{"compound": "Sc2RhPd", "space_group": "P4/mmm", "system": "Li substituting for Pd, 1 in 8", "method": "r²SCAN", "substitution energy E_sub [eV]": 1.73}